First-principles data

With HSE06-D3(BJ)//r2SCAN+rVV10, we obtain for the reaction F* + HfCl4 → Cl* + HfFCl3 on amorphous HfO2 with 6.7 × 10¹⁴ F atoms/cm² (1.19 nm² supercell) (remark: r2SCAN+rVV10 missed its lab check on barriers; includes a rearrangement of the surface; one patch of a glass that a learned potential made; the saddle may be that of another motion; the slab has a lower form) an activation energy E_a referenced to the adsorbed state of 0.75 eV.
With r2SCAN+rVV10, we obtain for HfCl4 adsorbed on a full inhibitor layer of butanoic acid (bound by nPrCOOH → C4H7O2* + ½ H2; 6.1 per nm²) on clean Cu(111) (1.48 nm² supercell) a d(Hf_mol···H_inh), shortest of 3.23 Å, a Hf height of the precursor above the pristine layer's top heavy atom of 3.1 Å and a Bader charge of the adsorbate of 0.01 e.